Relaxed structures from a DFT study of an O vacancy near the interface of amorphous Al2O3 on β-Ga2O3(-201)

They can include metastable forms and reference structures, such as a clean host or a free molecule. Learned potentials proposed many of the starting structures, and made any amorphous part.

A periodic cell (Al48Ga60O161, charge +1, net moment 1 μB), relaxed in r2SCAN:
269
Lattice="10.5862 0 0 0.3246 10.5813 0 0 0 25.3893" pbc="T T T"
Al 0.456 9.943 0.037
Ga 5.966 8.683 0.123
Ga 3.676 6.659 0.231
Ga 7.822 0.149 0.422
Ga 9.875 2.25 0.363
Ga 1.687 4.236 0.463
O 3.377 4.857 0.824
O 5.446 6.944 0.782
O 7.604 9.075 1.028
O 0.981 2.669 1.091
O 0.399 5.522 1.075
O 4.762 9.956 1.102
O 9.584 0.47 1.181
O 3.882 1.916 1.243
O 6.203 4.025 1.164
O 8.388 6.141 1.165
O 6.649 1.438 1.262
O 2.605 7.7 1.284
O 10.486 8.496 1.309
O 1.844 10.434 1.319
O 8.804 3.393 1.398
Ga 6.453 5.887 2.025
Ga 4.34 3.763 2.094
Ga 2.077 1.602 2.24
Ga 8.688 8.027 2.187
Ga 3.213 9.279 2.17
Ga 1.038 7.191 2.253
Ga 5.067 0.793 2.424
Ga 7.268 2.9 2.487
Ga 9.379 4.95 2.481
Ga 10.841 10.113 2.637
O 4.938 5.311 3.131
O 2.761 3.213 3.165
O 7.119 7.362 3.156
O 3.317 0.385 3.302
O 5.505 2.525 3.338
O 9.894 6.717 3.262
O 7.667 4.637 3.361
O 2.073 6.031 3.429
O 4.287 8.188 3.419
O 1.488 8.832 3.411
O 0.627 1.077 3.493
O 9.256 9.447 3.457
O 6.456 10.255 3.51
O 8.327 1.766 3.599
O 10.52 3.929 3.568
Ga 3.784 6.497 3.962
Ga 5.986 8.535 4.019
Ga 1.658 4.359 4.074
Ga 7.793 0.102 4.159
Ga 10.009 2.266 4.156
Ga 9.756 6.881 5.135
Ga 3.196 0.519 5.16
Ga 5.38 2.646 5.198
Ga 7.562 4.767 5.211
Ga 1.384 8.953 5.253
O 4.897 0.958 5.723
O 9.267 5.206 5.733
O 0.851 7.277 5.746
O 7.077 3.08 5.758
O 3.07 9.431 5.757
O 4.226 3.84 5.942
O 1.494 4.486 5.939
O 6.411 5.961 5.947
O 3.668 6.604 5.869
O 5.864 8.708 5.903
O 7.688 0.259 6.001
O 2.064 1.714 5.968
O 9.873 2.389 6.004
O 8.609 8.055 5.951
O 10.795 10.165 5.985
Ga 4.855 5.38 6.942
Ga 4.102 8.349 6.944
Ga 0.507 1.133 6.987
Ga 8.108 2.025 7.017
Ga 2.683 3.25 6.973
Ga 10.292 4.141 6.99
Ga 1.903 6.231 6.957
Ga 7.055 7.487 6.958
Ga 9.235 9.587 6.986
Ga 6.257 10.481 6.976
O 9.319 0.774 8.008
O 6.551 1.439 8.017
O 0.923 2.899 7.998
O 8.736 3.567 8.023
O 3.11 5.019 7.987
O 0.355 5.656 8.012
O 5.281 7.121 7.979
O 2.531 7.775 7.963
O 7.462 9.226 7.993
O 4.721 9.887 7.988
O 1.542 0.066 8.225
O 3.722 2.193 8.216
O 5.891 4.322 8.218
O 8.083 6.425 8.222
O 10.268 8.525 8.228
Ga 3.243 0.504 8.761
Ga 5.406 2.645 8.788
Ga 7.579 4.759 8.801
Ga 9.78 6.846 8.787
Ga 1.385 8.959 8.767
Ga 2.985 5.146 9.848
Ga 5.175 7.246 9.841
Ga 7.35 9.355 9.85
Ga 9.199 0.904 9.859
Ga 0.794 3.04 9.852
O 0.305 1.358 10.419
O 2.491 3.47 10.421
O 4.671 5.584 10.445
O 6.861 7.681 10.437
O 9.034 9.807 10.432
O 3.126 0.638 10.627
O 8.043 2.099 10.648
O 10.217 4.231 10.632
O 4.008 8.437 10.609
O 1.258 9.088 10.631
O 6.192 10.558 10.624
O 5.296 2.769 10.658
O 7.474 4.884 10.674
O 1.834 6.33 10.663
O 9.666 6.983 10.659
Ga 1.356 0.276 11.618
Ga 6.481 1.518 11.642
Ga 2.463 7.869 11.646
Ga 4.643 9.97 11.619
Ga 3.534 2.404 11.66
Ga 8.671 3.648 11.652
Ga 5.702 4.521 11.698
Ga 0.261 5.758 11.669
Ga 7.893 6.62 11.704
Ga 10.089 8.728 11.655
O 10.711 10.276 12.637
O 4.737 1.167 12.714
O 1.99 1.799 12.655
O 6.924 3.289 12.74
O 4.141 3.945 12.692
O 6.336 6.045 12.719
O 8.537 8.156 12.68
O 2.88 9.613 12.658
O 9.711 2.58 12.848
O 9.119 5.407 12.776
O 0.692 7.529 12.767
O 7.504 0.448 12.869
O 1.287 4.678 12.86
O 3.469 6.852 12.947
O 5.668 8.897 12.855
Ga 9.217 0.894 13.335
Ga 0.823 2.995 13.394
Ga 2.961 5.157 13.42
Ga 7.361 9.335 13.394
Ga 5.173 7.24 13.483
Al 2.793 9.748 14.418
Al 4.661 1.216 14.505
Al 6.881 3.391 14.523
Al 9.142 5.476 14.59
Al 0.569 7.651 14.564
O 6.282 1.77 15.035
O 4.448 10.161 14.953
O 8.54 3.855 15.077
O 0.189 5.986 15.106
O 2.17 8.246 15.133
O 1.291 0.251 15.151
O 9.08 0.984 15.187
O 0.731 2.94 15.239
O 2.875 5.078 15.245
O 3.508 2.317 15.336
O 5.709 4.542 15.307
O 5.35 7.338 15.334
O 7.266 9.454 15.255
O 8.046 6.636 15.393
O 10.001 8.768 15.366
Al 1.851 1.724 16.016
Al 4.011 3.915 16.046
Al 7.319 0.624 16.076
Al 6.477 6.086 16.059
Al 5.556 9.025 16.147
Al 10.523 10.356 16.149
Al 9.625 2.723 16.2
Al 1.344 5.193 16.399
Al 8.497 8.301 16.4
Al 2.365 8.307 16.924
O 5.672 0.073 17.083
O 0.112 1.375 17.126
O 7.962 2.232 17.086
O 10.385 4.219 17.177
O 3.968 9.023 17.249
O 8.726 10.179 17.217
O 1.541 6.79 17.331
O 6.755 7.93 17.33
O 2.544 4.157 17.411
O 2.615 1.014 17.537
O 7.122 5.055 17.522
O 1.046 9.433 17.461
O 4.966 3.522 17.607
O 9.39 7.275 17.689
Al 4.1 0.11 17.919
Al 6.723 3.261 17.887
Al 1.083 0.419 18.286
Al 8.379 5.992 18.347
Al 3.705 4.12 18.709
Al 0.404 7.535 18.679
Al 7.781 0.531 18.79
Al 10.363 4.2 18.91
O 6.559 1.933 19.12
Al 6.643 8.227 19.11
O 4.14 5.558 19.626
O 0.205 5.817 19.558
O 2.113 7.953 19.618
O 4.358 0.437 19.665
O 7.548 6.762 19.701
O 4.941 8.326 19.701
O 7.545 9.615 19.673
O 9.109 0.723 19.881
O 0.467 2.92 19.866
O 10.308 8.625 19.934
O 1.149 0.206 19.96
O 3.457 2.941 19.995
Al 3.602 7.181 20.099
Al 5.175 2.072 20.293
Al 4.42 9.703 20.797
Al 10.503 1.29 20.908
Al 1.932 3.079 20.863
Al 1.229 9.137 20.882
Al 9.047 9.623 20.872
O 5.805 3.719 20.957
Al 5.018 5.297 21.327
Al 0.343 5.856 21.325
Al 7.996 6.506 21.405
O 1.665 4.677 21.69
O 9.248 5.237 21.8
O 4.082 6.86 21.779
O 2.919 9.443 21.772
O 8.643 8.045 21.927
O 10.588 10.264 21.921
O 5.385 1.478 21.976
O 1.553 1.829 21.974
O 6.402 6.249 22.042
O 0.913 7.36 22.012
O 5.558 9.313 22.073
O 9.483 2.224 22.229
O 8.135 10.568 22.305
Al 6.154 0.073 22.751
Al 5.608 3.14 22.772
O 4.286 4.409 22.757
Al 5.48 7.644 22.825
Al 8.892 3.746 22.905
Al 9.247 0.661 23.226
Al 2.652 4.767 23.195
O 7.192 3.716 23.488
Al 3.105 9.422 23.57
Al 1.732 1.725 23.701
Al 8.623 8.291 23.686
Al 0.984 7.385 23.752
O 6.914 7.952 23.988
O 3.056 0.541 24.109
O 2.061 3.413 24.165
O 2.2 6.148 24.22
O 9.867 7.043 24.236
O 4.268 8.164 24.179
O 1.524 8.97 24.267
O 0.227 1.035 24.365
O 5.278 2.421 24.411
O 9.757 4.166 24.399
O 9.405 9.733 24.399
O 6.197 10.496 24.502
O 8.256 1.676 24.674
Al 4.492 0.975 25.156
Al 6.824 2.89 25.157
Al 9.584 5.664 25.304

A periodic cell (Al48Ga60O161, charge +1, net moment 1 μB), relaxed in r2SCAN:
269
Lattice="10.5862 0 0 0.3246 10.5813 0 0 0 25.3893" pbc="T T T"
Al 0.452 9.93 0.029
Ga 5.967 8.675 0.12
Ga 3.674 6.657 0.221
Ga 7.819 0.141 0.415
Ga 9.872 2.245 0.358
Ga 1.685 4.233 0.46
O 3.374 4.856 0.826
O 5.443 6.94 0.782
O 7.601 9.071 1.031
O 0.98 2.665 1.09
O 0.396 5.518 1.075
O 4.765 9.951 1.104
O 9.581 0.463 1.179
O 3.881 1.911 1.243
O 6.202 4.02 1.164
O 8.387 6.136 1.163
O 6.648 1.432 1.264
O 2.606 7.695 1.282
O 10.485 8.49 1.306
O 1.843 10.428 1.316
O 8.804 3.385 1.402
Ga 6.452 5.882 2.022
Ga 4.339 3.759 2.09
Ga 2.076 1.597 2.237
Ga 1.038 7.185 2.246
Ga 8.687 8.022 2.184
Ga 3.213 9.274 2.165
Ga 5.069 0.788 2.422
Ga 7.268 2.895 2.485
Ga 9.379 4.945 2.476
Ga 10.84 10.109 2.63
O 4.938 5.306 3.133
O 2.761 3.208 3.167
O 7.118 7.356 3.156
O 3.316 0.381 3.301
O 5.505 2.521 3.339
O 9.894 6.714 3.26
O 7.667 4.634 3.36
O 2.071 6.03 3.432
O 4.284 8.186 3.421
O 1.487 8.828 3.408
O 0.627 1.073 3.492
O 9.257 9.442 3.457
O 6.454 10.252 3.516
O 8.325 1.764 3.603
O 10.519 3.927 3.57
Ga 3.783 6.493 3.959
Ga 5.985 8.53 4.016
Ga 1.657 4.356 4.072
Ga 7.794 0.098 4.157
Ga 10.009 2.262 4.152
Ga 9.757 6.88 5.13
Ga 3.196 0.516 5.156
Ga 5.381 2.645 5.196
Ga 7.564 4.766 5.207
Ga 1.385 8.95 5.247
O 4.894 0.958 5.728
O 9.267 5.207 5.736
O 0.85 7.277 5.75
O 7.075 3.083 5.762
O 3.068 9.43 5.76
O 4.228 3.837 5.949
O 1.496 4.485 5.94
O 3.668 6.601 5.871
O 8.61 8.053 5.948
O 5.862 8.705 5.904
O 7.687 0.259 6
O 2.067 1.712 5.969
O 9.876 2.39 6.002
O 6.412 5.958 5.95
O 10.796 10.164 5.981
Ga 4.856 5.379 6.942
Ga 4.103 8.347 6.944
Ga 0.508 1.131 6.98
Ga 8.108 2.025 7.015
Ga 2.684 3.249 6.973
Ga 10.295 4.141 6.987
Ga 1.905 6.23 6.956
Ga 7.056 7.486 6.954
Ga 9.237 9.585 6.978
Ga 6.256 10.481 6.976
O 9.321 0.773 8.001
O 6.549 1.442 8.02
O 0.928 2.899 8.001
O 8.74 3.567 8.024
O 3.11 5.019 7.995
O 0.358 5.654 8.015
O 5.281 7.117 7.983
O 2.534 7.771 7.968
O 7.463 9.226 7.988
O 4.721 9.884 7.992
O 1.541 0.066 8.224
O 3.719 2.196 8.226
O 5.889 4.326 8.227
O 8.085 6.428 8.22
O 10.269 8.528 8.226
Ga 3.241 0.504 8.758
Ga 5.403 2.648 8.792
Ga 7.581 4.761 8.794
Ga 9.783 6.847 8.783
Ga 1.386 8.958 8.765
Ga 9.206 0.902 9.848
Ga 5.18 7.237 9.843
Ga 7.353 9.354 9.841
Ga 0.807 3.036 9.852
Ga 2.985 5.148 9.854
O 0.309 1.357 10.418
O 2.497 3.475 10.443
O 6.865 7.683 10.432
O 9.035 9.81 10.427
O 4.668 5.58 10.465
O 3.123 0.633 10.626
O 8.047 2.101 10.626
O 10.242 4.23 10.647
O 4.011 8.412 10.634
O 1.262 9.085 10.63
O 6.191 10.559 10.608
O 5.286 2.781 10.671
O 7.485 4.888 10.667
O 1.841 6.326 10.686
O 9.676 6.985 10.656
Ga 1.359 0.273 11.613
Ga 6.49 1.514 11.62
Ga 8.682 3.647 11.631
Ga 10.092 8.731 11.643
Ga 4.646 9.965 11.608
Ga 3.534 2.409 11.677
Ga 5.7 4.524 11.711
Ga 0.27 5.761 11.684
Ga 7.902 6.623 11.693
Ga 2.461 7.861 11.67
O 10.714 10.274 12.636
O 4.739 1.157 12.693
O 1.989 1.801 12.66
O 6.943 3.285 12.708
O 6.341 6.052 12.706
O 8.543 8.16 12.675
O 2.88 9.608 12.656
O 9.716 2.576 12.839
O 4.143 3.948 12.766
O 9.133 5.418 12.767
O 0.696 7.543 12.77
O 5.675 8.898 12.847
O 7.507 0.451 12.856
O 1.298 4.688 12.91
O 3.454 6.836 13.018
Ga 9.221 0.89 13.336
Ga 0.818 2.994 13.406
Ga 7.369 9.337 13.396
Ga 2.95 5.153 13.52
Ga 5.181 7.244 13.48
Al 2.784 9.758 14.412
Al 4.678 1.179 14.473
Al 6.953 3.374 14.479
Al 9.153 5.501 14.578
Al 0.559 7.698 14.566
O 4.444 10.148 14.935
O 6.274 1.788 14.999
O 8.576 3.868 15.03
O 1.283 0.277 15.128
O 0.207 6.019 15.079
O 2.16 8.273 15.141
O 9.068 1.006 15.184
O 5.801 4.557 15.226
O 3.536 2.303 15.296
O 0.753 2.983 15.26
O 5.344 7.341 15.33
O 7.255 9.48 15.25
O 2.897 4.976 15.425
O 8.062 6.666 15.373
O 9.989 8.794 15.384
Al 4.246 3.863 15.834
Al 1.851 1.729 15.981
Al 7.298 0.648 16.078
Al 6.51 6.15 16.086
Al 5.549 9.04 16.146
Al 9.585 2.77 16.221
Al 10.489 10.391 16.173
Al 1.274 5.253 16.408
Al 8.499 8.29 16.426
Al 2.336 8.368 16.942
O 7.892 2.28 17.036
O 5.65 0.109 17.058
O 0.089 1.434 17.127
O 10.225 4.312 17.133
O 3.95 9.064 17.247
O 8.711 10.215 17.224
O 1.494 6.856 17.302
O 6.737 7.957 17.301
O 1.038 9.516 17.445
O 2.611 1.08 17.525
O 4.819 3.631 17.532
O 7.079 5.091 17.502
O 9.365 7.243 17.703
Al 4.089 0.14 17.916
Al 6.686 3.323 17.889
O 2.031 4.296 17.914
Al 1.072 0.487 18.288
Al 8.477 5.833 18.395
Al 0.367 4.197 18.725
Al 3.595 4.166 18.721
Al 0.372 7.516 18.693
Al 7.745 0.539 18.798
O 6.489 1.957 19.069
Al 6.662 8.189 19.098
O 0.218 5.811 19.542
O 4.138 5.566 19.628
O 2.117 7.97 19.592
O 4.342 0.437 19.662
O 7.569 6.737 19.675
O 4.952 8.314 19.693
O 7.528 9.61 19.662
O 9.079 0.734 19.881
O 0.529 2.876 19.86
O 10.303 8.635 19.923
O 1.139 0.215 19.952
O 3.477 2.94 19.992
Al 3.598 7.189 20.1
Al 5.157 2.085 20.299
Al 4.428 9.692 20.785
Al 10.486 1.303 20.894
Al 1.965 3.031 20.894
Al 1.229 9.149 20.859
Al 9.037 9.621 20.867
O 5.807 3.718 20.966
Al 5.02 5.298 21.323
Al 0.331 5.814 21.31
Al 7.998 6.494 21.38
O 1.668 4.646 21.685
O 9.247 5.238 21.82
O 4.08 6.861 21.78
O 2.919 9.434 21.758
O 8.634 8.042 21.913
O 10.581 10.264 21.907
O 5.382 1.477 21.973
O 1.571 1.792 21.996
O 6.403 6.251 22.031
O 0.908 7.325 21.99
O 5.553 9.312 22.075
O 9.49 2.223 22.231
O 8.13 10.569 22.301
Al 6.15 0.072 22.75
Al 5.61 3.141 22.772
O 4.285 4.409 22.757
Al 5.483 7.639 22.82
Al 8.893 3.747 22.9
Al 9.249 0.655 23.219
Al 2.65 4.759 23.193
O 7.193 3.713 23.492
Al 3.103 9.412 23.558
Al 1.736 1.712 23.72
Al 0.979 7.373 23.727
Al 8.621 8.282 23.671
O 6.913 7.947 23.987
O 3.059 0.525 24.117
O 2.064 3.405 24.168
O 2.195 6.14 24.216
O 9.865 7.039 24.23
O 4.267 8.156 24.177
O 1.52 8.958 24.251
O 0.225 1.024 24.369
O 5.278 2.414 24.41
O 9.756 4.155 24.405
O 9.401 9.726 24.392
O 6.201 10.492 24.503
O 8.254 1.67 24.673
Al 4.495 0.967 25.157
Al 6.825 2.885 25.155
Al 9.584 5.661 25.298

A periodic cell (Al48Ga60O161, charge +2), relaxed in r2SCAN:
269
Lattice="10.5862 0 0 0.3246 10.5813 0 0 0 25.3893" pbc="T T T"
Al 0.444 9.927 0.037
Ga 5.962 8.677 0.135
Ga 3.67 6.653 0.234
Ga 7.814 0.145 0.42
Ga 9.87 2.241 0.368
Ga 1.679 4.231 0.462
O 3.371 4.852 0.821
O 5.439 6.94 0.784
O 7.602 9.07 1.029
O 0.979 2.661 1.086
O 0.393 5.517 1.076
O 4.761 9.953 1.103
O 9.576 0.463 1.181
O 3.878 1.911 1.244
O 6.196 4.021 1.167
O 8.382 6.136 1.166
O 6.645 1.436 1.26
O 2.599 7.697 1.281
O 10.479 8.49 1.306
O 1.839 10.427 1.315
O 8.798 3.388 1.397
Ga 6.449 5.882 2.026
Ga 4.335 3.76 2.092
Ga 2.073 1.597 2.239
Ga 1.033 7.185 2.247
Ga 8.684 8.022 2.19
Ga 3.207 9.274 2.169
Ga 5.063 0.791 2.426
Ga 7.264 2.897 2.488
Ga 9.375 4.947 2.48
Ga 10.837 10.11 2.636
O 4.933 5.307 3.133
O 2.757 3.209 3.165
O 7.114 7.358 3.158
O 3.313 0.38 3.301
O 5.503 2.52 3.34
O 9.892 6.714 3.261
O 7.664 4.633 3.363
O 2.067 6.031 3.432
O 4.28 8.187 3.422
O 1.485 8.828 3.408
O 0.624 1.073 3.493
O 9.254 9.443 3.459
O 6.45 10.254 3.515
O 8.322 1.766 3.603
O 10.515 3.928 3.57
Ga 3.78 6.494 3.958
Ga 5.981 8.532 4.016
Ga 1.654 4.357 4.07
Ga 7.79 0.1 4.156
Ga 10.006 2.263 4.152
Ga 9.758 6.878 5.13
Ga 3.196 0.515 5.156
Ga 5.381 2.643 5.196
Ga 7.564 4.764 5.209
Ga 1.385 8.948 5.245
O 4.892 0.958 5.733
O 9.265 5.207 5.742
O 7.073 3.083 5.768
O 0.848 7.278 5.755
O 3.066 9.431 5.766
O 4.229 3.836 5.949
O 1.496 4.485 5.94
O 3.667 6.602 5.872
O 8.611 8.05 5.95
O 5.861 8.705 5.905
O 7.685 0.259 6.001
O 2.068 1.711 5.969
O 9.874 2.389 6.004
O 6.413 5.956 5.952
O 10.797 10.161 5.982
Ga 4.856 5.378 6.936
Ga 7.057 7.485 6.949
Ga 4.103 8.346 6.942
Ga 0.508 1.13 6.973
Ga 8.108 2.024 7.014
Ga 2.684 3.248 6.965
Ga 10.295 4.14 6.986
Ga 1.906 6.229 6.954
Ga 9.236 9.584 6.972
Ga 6.256 10.479 6.974
O 9.321 0.77 8
O 6.551 1.439 8.027
O 0.929 2.899 7.998
O 8.742 3.563 8.032
O 3.113 5.018 7.993
O 0.361 5.651 8.02
O 5.282 7.116 7.983
O 2.537 7.769 7.972
O 7.463 9.223 7.988
O 4.723 9.882 7.997
O 1.536 0.071 8.228
O 3.715 2.202 8.229
O 5.886 4.331 8.234
O 8.079 6.431 8.23
O 10.262 8.531 8.233
Ga 3.24 0.506 8.745
Ga 5.403 2.649 8.782
Ga 7.581 4.76 8.79
Ga 9.783 6.846 8.775
Ga 1.385 8.958 8.752
Ga 9.21 0.897 9.84
Ga 0.81 3.037 9.843
Ga 2.993 5.146 9.845
Ga 5.187 7.232 9.836
Ga 7.358 9.347 9.834
O 0.306 1.364 10.425
O 9.031 9.812 10.442
O 2.495 3.48 10.451
O 4.668 5.584 10.48
O 6.862 7.684 10.453
O 3.127 0.636 10.621
O 8.058 2.09 10.641
O 10.246 4.226 10.649
O 4.023 8.407 10.64
O 1.264 9.084 10.622
O 6.202 10.549 10.619
O 5.292 2.78 10.668
O 7.486 4.884 10.674
O 1.85 6.319 10.689
O 9.676 6.981 10.656
Ga 1.361 0.275 11.595
Ga 6.494 1.509 11.61
Ga 8.691 3.64 11.626
Ga 10.098 8.726 11.632
Ga 4.647 9.965 11.594
Ga 3.536 2.408 11.661
Ga 5.709 4.519 11.704
Ga 0.275 5.756 11.672
Ga 7.91 6.615 11.689
Ga 2.465 7.862 11.652
O 2.879 9.61 12.641
O 10.723 10.269 12.637
O 4.744 1.162 12.683
O 1.998 1.797 12.669
O 6.947 3.275 12.709
O 6.351 6.044 12.731
O 8.553 8.147 12.689
O 4.155 3.941 12.776
O 9.135 5.411 12.772
O 0.702 7.536 12.758
O 7.5 0.455 12.885
O 9.72 2.581 12.858
O 1.295 4.69 12.916
O 5.668 8.912 12.873
O 3.455 6.847 13.025
Ga 9.228 0.888 13.324
Ga 0.828 2.992 13.41
Ga 7.377 9.33 13.381
Ga 2.954 5.155 13.491
Ga 5.182 7.246 13.462
Al 4.665 1.207 14.448
Al 2.753 9.775 14.382
Al 6.967 3.353 14.468
Al 0.563 7.695 14.541
Al 9.162 5.486 14.573
O 4.417 10.176 14.913
O 6.263 1.784 15.022
O 1.275 0.304 15.114
O 8.573 3.861 15.051
O 0.205 6.022 15.087
O 2.154 8.286 15.127
O 9.067 1.004 15.181
O 5.807 4.542 15.225
O 3.53 2.309 15.297
O 0.768 3.021 15.279
O 5.37 7.361 15.345
O 10.006 8.829 15.328
O 7.243 9.44 15.267
O 2.907 4.996 15.405
O 8.077 6.638 15.408
Al 4.228 3.869 15.818
Al 1.85 1.744 15.996
Al 6.493 6.097 16.011
Al 5.464 9.101 16.047
Al 7.318 0.646 16.069
Al 10.544 10.412 16.128
Al 9.596 2.782 16.246
Al 1.283 5.248 16.385
Al 8.544 8.387 16.374
Al 2.329 8.355 16.926
O 5.642 0.046 17.062
O 0.103 1.434 17.119
O 7.897 2.254 17.054
O 10.202 4.276 17.198
O 3.955 9.042 17.222
O 8.702 10.202 17.212
O 1.513 6.837 17.304
O 6.898 7.736 17.445
O 1.054 9.524 17.419
O 2.616 1.066 17.525
O 4.824 3.638 17.511
O 7.123 5.037 17.524
O 9.45 7.35 17.645
Al 6.645 3.285 17.842
Al 4.08 0.116 17.933
O 2.076 4.293 17.879
Al 8.109 6.37 18.137
Al 1.069 0.478 18.293
Al 0.463 4.201 18.711
Al 3.622 4.176 18.723
Al 0.389 7.487 18.718
Al 7.765 0.558 18.793
O 6.482 1.964 19.059
Al 6.603 8.257 19.2
O 10.759 5.771 19.534
O 4.155 5.582 19.621
O 2.091 7.942 19.603
O 4.337 0.443 19.669
O 7.552 6.783 19.736
O 4.899 8.351 19.701
O 7.522 9.651 19.675
O 0.55 2.881 19.848
O 9.102 0.749 19.865
O 10.289 8.623 19.928
O 1.147 0.195 19.954
O 3.485 2.95 19.986
Al 3.579 7.187 20.122
Al 5.16 2.092 20.305
Al 4.391 9.725 20.821
Al 10.504 1.298 20.905
Al 1.977 3.03 20.903
Al 1.209 9.134 20.877
Al 9.041 9.631 20.886
O 5.819 3.724 20.96
Al 5.023 5.298 21.334
Al 0.32 5.797 21.304
Al 8.004 6.5 21.431
O 1.671 4.646 21.677
O 9.231 5.22 21.802
O 4.077 6.856 21.786
O 2.897 9.425 21.777
O 8.629 8.056 21.935
O 10.576 10.262 21.907
O 5.373 1.478 21.972
O 1.573 1.784 21.993
O 6.397 6.256 22.045
O 0.89 7.312 21.987
O 5.553 9.313 22.066
O 9.497 2.224 22.224
O 7.803 0.009 22.291
O 4.276 4.396 22.744
Al 6.15 0.074 22.754
Al 5.608 3.138 22.782
Al 5.473 7.646 22.838
Al 8.889 3.736 22.911
Al 9.243 0.663 23.23
Al 2.646 4.759 23.197
O 7.189 3.713 23.493
Al 3.086 9.408 23.582
Al 1.731 1.71 23.725
Al 0.967 7.364 23.729
Al 8.613 8.282 23.7
O 6.904 7.95 23.994
O 3.053 0.524 24.119
O 2.057 3.404 24.164
O 2.191 6.141 24.212
O 9.853 7.032 24.232
O 4.258 8.159 24.18
O 1.501 8.951 24.253
O 0.22 1.021 24.366
O 5.275 2.413 24.412
O 9.758 4.159 24.4
O 9.392 9.731 24.393
O 6.198 10.492 24.502
O 8.254 1.673 24.669
Al 4.492 0.965 25.162
Al 6.82 2.884 25.165
Al 9.577 5.655 25.306
